Calculated properties

## reaction TiCpNCl2* + H* → TiCpNCl* + HCl* on N/Ti-terminated TiN(100)
r2SCAN+rVV10//rev-vdW-DF2 results
remark: the same calculation in rev-vdW-DF2 missed its lab check; a lower minimum lies just before the saddle; probably too high; only an estimate, as no saddle converged; a reactant or product has no intact minimum
Ea relative to separately adsorbed reactants: 2.30 eV

## reduced-density amorphous InGaZnO4 (ρ = 4.75 g cm⁻³), O atom (bonded to 1 In, 1 Ga and 2 Zn at 1.93 to 2.17 Å), non-defective cell, melt-quench realization 7
r²SCAN results
remark: such values missed their lab check; a learned potential made the glass
electric quadrupole coupling constant C_Q of the O-17 nucleus: 2.63 MHz
EFG asymmetry parameter η: 0.59

## adsorbed CH2CH on ε-TaN(10-11) (N termination)
rev-vdW-DF2 results
nearest-neighbour C_ads–Ta_surf distance: 2.18 Å
nearest-neighbour H_ads–Ta_surf distance: 2.12 Å
longest C–H bond in the adsorbed species: 1.15 Å
intramolecular C–C bond length of the adsorbed species: 1.48 Å

## W(110) (clean surface), reaction Hf(NMe2)4 → Hf(NMe2)3* + NMe2* (Hf(NMe2)4 = tetrakis(dimethylamido)hafnium) at a full inhibitor layer of trimethoxy(phenyl)silane (bound by SiPh(OMe)3 → SiC9H13O3* + ½ H2; 1.3 per nm²), 1.48 nm² surface unit cell, gas-phase pressure of 10 Pa
transition-state theory on r2SCAN+rVV10 results
remark: not checked against measurements; the product can fall back, so it assumes a further step that takes 1 s; with estimated vibrations
common logarithm of the net per-site reaction rate in s⁻¹ at 150 °C, competition from other reactions ignored: -7.6
common logarithm of the net per-site reaction rate in s⁻¹ at 250 °C, competition from other reactions ignored: -7.6
common logarithm of the net per-site reaction rate in s⁻¹ at 350 °C, competition from other reactions ignored: -8.8

## the gas-phase ion-pair formation e⁻ + SnEtCl2 → SnEtCl⁺ + Cl⁻ + e⁻
B2GP-PLYP-D3(BJ)//ωB97X-D3(BJ) results
remark: not checked against measurements
reaction threshold energy from thermochemistry at 0 K: 7.13 eV

## the gas-phase ion-pair formation e⁻ + SiEt(OMe)2 → Si(OMe)2⁺ + C2H5⁻ + e⁻
ωB97M-V//ωB97X-D3(BJ) results
remark: not checked against measurements
reaction threshold energy from thermochemistry at 0 K: 10.22 eV

## amorphous Al2O3 with 7.2 OH per nm², reaction PhPO3H2 → C6H6O3P* + H* (by O-H scission; PhPO3H2 = phenylphosphonic acid), 1.11 nm² cell, gas at 10 Pa
transition-state theory on optB88-vdW//r2SCAN+rVV10 results
remark: r2SCAN+rVV10 missed its lab check on sticking probabilities; a lower path may exist; includes a surface proton's move; one patch of a glass that a learned potential made; other bonds change too; the slab has a lower form; with estimated vibrations
log10 of the first-order rate constant for reaction of the adsorbed species, in s⁻¹, at 250 °C: 5.6

## a-Si3N4 with 4.3 NH2/nm² and 4.3 NH/nm², reaction [CH3O3S]* + Hf(NMe2)4 → NMe2* + [CH3O3S]Hf(NMe2)3 (Hf(NMe2)4 = tetrakis(dimethylamido)hafnium) at a full inhibitor layer of methanesulfonic acid (bound by MeSO3H + NH2* → CH3SO3* + NH3; 3.4 per nm²), less one molecule per cell,, 1.16 nm² surface unit cell, gas-phase pressure of 10 Pa
transition-state theory on ωB97M-V//r2SCAN+rVV10 results
remark: not checked against measurements; an unconfirmed saddle; its edge-sharing tetrahedra may be unusually reactive; one patch of a glass that a learned potential made; the slab has a lower form; with estimated vibrations
log10 of the first-order rate constant for reaction of the adsorbed species, in s⁻¹, at 250 °C: -2.5

## Si0.5Ge0.5(100)-(2×1), with one H on each dimer atom, etch step (*Si)SiF3 + HF(g) → *SiH + SiF4(g) (HF breaking the last Si-Si back bond; once the site has reacted with 2 HF), Si site, starting bond distances to F/F/F/Si = 1.58/1.59/1.59/2.33 Å, 1.22 nm² cell
transition-state theory on ωB97M-V//r2SCAN+rVV10 results
remark: r2SCAN+rVV10 missed its lab check on barriers; one random arrangement of the alloy
log10 of the reaction rate per free site (s⁻¹) from the gas at 1 Torr and 25 °C: -20.6
log10 of the reaction rate per free site (s⁻¹) from the gas at 1 Torr and 250 °C: -10.7
log10 of the reaction rate per free site (s⁻¹) from the gas at 1 Torr and 600 °C: -5.3
lg(k/s⁻¹) at 25 °C, reactant already adsorbed: -15.2
lg(k/s⁻¹) at 250 °C, reactant already adsorbed: -3.7

## appearance of Cl⁺ from gaseous NbCl5(AsH3) under electron impact (co-products: NbCl4(AsH3) + 2 e⁻)
PBE0-D3(BJ)//ωB97X-D3(BJ) results
remark: not checked against measurements
reaction threshold energy from thermochemistry at 0 K: 15.89 eV

## perovskite SrTiO3:Y,Ta (1 Y_Ti + 1 Ta_Ti per 8 f.u.), most stable of the configurations tested, unstressed, P1 space group
r2SCAN+rVV10 results
remark: not checked against measurements
Ti-site ECoN: 5.4
maximum displacement d_max of Ti from its ideal site: 0.20 Å
mean bond distance around Ta: 1.974 Å
min. Ta bond length: 1.915 Å
Ta-site ECoN: 5.8
maximum displacement d_max of Ta from its ideal site: 0.08 Å

## cuprite cuprous oxide, Sr at the Cu position, atoms exchanged with reservoirs of the pure elements
rev-vdW-DF2 with HSE06 band edges results
remark: not converged with the cell's size; not checked against measurements
formation energy (EF = Eg/2): -2.59 eV
lowest-formation-energy charge state at midgap: 1 e

## amorphous In-Ga-Zn oxide (In:Ga:Zn = 1:2:1), O atom (bonded to 1 Ga and 2 Zn; 2.51 Å from the defect) at an O vacancy holding one H (charge +1; as H on metal; the missing O was bonded to 1 In, 2 Ga and 1 Zn; nearest metals Ga at 1.8 Å, Ga at 2.1 Å, In at 2.2 Å, Zn at 2.4 Å and Zn at 3.6 Å)
LAK on r2SCAN geometries results
remark: such values missed their lab check; a learned potential made the glass
electric quadrupole coupling constant C_Q of the O-17 nucleus: 3.96 MHz

## wurtzite Al0.75Sc0.25N with Mg on 8.33% of the cation sites and Hf on 8.33% of the cation sites, stress-free, one quasi-random Al28Sc12Hf4Mg4N48 cell
r2SCAN+rVV10 results
(Z*11 + Z*22)/2 of Mg, mean, with axis 3 along c: 1.89 e
average Born effective charge of Mg along the c axis: 2.03 e
(Z*11 + Z*22)/2 of N, mean, with axis 3 along c: -2.74 e
average Born effective charge of N along the c axis: -2.95 e

## the reaction NH2N* → NH2* + N* on Rh(211)
harmonic transition-state theory on rev-vdW-DF2 results
remark: this method missed its lab check on barriers
log₁₀ of the forward rate constant kf (s⁻¹) at 200 °C: 8.3
log₁₀ of the forward rate constant kf (s⁻¹) at 300 °C: 9.0
log₁₀ of the forward rate constant kf (s⁻¹) at 400 °C: 9.4
lg(k_rev/s⁻¹) at 300 °C, site-normalised, unit coverages: -5.1

## gas-phase reaction [Li(NMe2)]2 → 2 Li(NMe2)
PBE0-D3(BJ) results
remark: not checked against measurements
ΔH_298K of dissociation: 237.3 kJ/mol
ΔrS(298 K, 1 bar): 169 J/(mol K)

## the aqueous cleavage of the Ge-S bond of Ge(OH)3-SGeH3 (a cluster model of sulfur-passivated germanium) by H3PO4, 3 further explicit waters, etchant at 1 mol/L, associative path
ωB97M-V/SMD//B3LYP-D4 results
remark: this method missed its lab check
overall free-energy barrier ΔG‡ (25 °C, largest climb from the reactants or any earlier minimum): 85.2 kJ/mol
log10 of the Eyring rate constant per bond (s⁻¹) at 25 °C and 1 M etchant: -2.1
base-10 logarithm of the second-order rate constant per bond in L/(mol·s) from the Eyring equation at 25 °C and infinite dilution: -2.1

## a-Ga2O3, Ga atom (bonded to 5 O at 1.81 to 2.09 Å), non-defective cell, melt-quench realization 3
r2SCAN with semicore states results
remark: such values missed their lab check; a learned potential made the glass
⁷¹Ga C_Q: -25.2 MHz

## the gas-phase oxidative addition Rh(hfac)(CO)2 + H2 → RhH2(hfac)(CO)2, hfac: hexafluoroacetylacetonate
transition-state theory with Eckart tunneling on r2SCAN-D4//ωB97X-D3(BJ) results
remark: the same calculation in ωB97M-V missed its lab check on rates; may be far slower at low pressure
log₁₀[k∞(100 °C)/(cm³ molec⁻¹ s⁻¹)]: -23.7
log₁₀[k∞(200 °C)/(cm³ molec⁻¹ s⁻¹)]: -21.1
log₁₀[k∞(300 °C)/(cm³ molec⁻¹ s⁻¹)]: -19.4
log₁₀[k∞(400 °C)/(cm³ molec⁻¹ s⁻¹)]: -18.2

## amorphous HfO2 with 6.7 OH/nm², reaction O-H* + HfI4 → O-HfI3* + HI at a full inhibitor layer of butylphosphonic acid (bound by BuPO3H2 + OH* → PC4H10O3* + H2O; 3.3 per nm²), less one molecule per cell,, 1.19 nm² surface unit cell, gas-phase pressure of 10 Pa
transition-state theory on optB88-vdW//r2SCAN+rVV10 results
remark: not checked against measurements; from a constrained structure, not a true saddle; one patch of a glass that a learned potential made; the products lie above the transition state; with estimated vibrations
common logarithm of the net per-site reaction rate in s⁻¹ at 150 °C, competition from other reactions ignored: 1.5
common logarithm of the net per-site reaction rate in s⁻¹ at 250 °C, competition from other reactions ignored: 3.4
common logarithm of the net per-site reaction rate in s⁻¹ at 350 °C, competition from other reactions ignored: 3.2

## P solute at the (11-21)[1-100] STGB in hcp Ru, solute coverage of 1.19 nm⁻²
GGA-PBEsol results
remark: the same calculation in r2SCAN missed its lab check
segregation energy at the most favorable segregation site, referenced to the lowest-energy bulk Ru site (negative means segregation is favorable): -1.14 eV

## Ni_6 on graphene, unreacted adsorbed state
GGA-PBEsol results
remark: the same calculation in r2SCAN+rVV10 missed its lab check
energy of the heaped or upright form less the flat-lying form: -1.11 eV

## Pt2Al in Pmma, structure optimized with r2SCAN, axes chosen so that a > c > b
HSE06 + Boltzmann transport with a constant mean free path results
remark: the same calculation in r2SCAN missed its lab check; the mean Hall coefficient's sign depends on the scattering that is assumed
ordinary RH (B ∥ a, B → 0, 295 K): 1.54 ×10⁻¹⁰ m³/C
ordinary RH at 295 K (H ∥ b, low-field limit, negative if electron-like): 4.04 ×10⁻¹⁰ m³/C
low-field ordinary Hall coeff. (295 K, B ∥ c, n-type negative): 16.6 ×10⁻¹⁰ m³/C
directionally averaged low-field Hall coefficient R0 at T = 295 K: 7.40 ×10⁻¹⁰ m³/C

## the aqueous cleavage of the Si-C bond of SiF-CH2 at a corner of the cage Si4(CH2)6, whose other corners bear H (a cluster model of SiC) by HF, 3 further explicit waters, etchant at 1 mol/L, associative path
ωB97M-V/C-PCM//B3LYP-D4 results
remark: this method missed its lab check; in ωB97M-V/SMD it lies below a neighboring minimum, so is no barrier from that side; a structure keeps a stray imaginary mode
Gibbs free energy of the first transition state (Si-F bond formation and 2 H transfers) relative to the separated reactants at 25 °C: 138.7 kJ/mol